Computed values

orthorhombic MgAuZn in Pnma, #62 by r²SCAN → formation enthalpy -0.42 eV atom⁻¹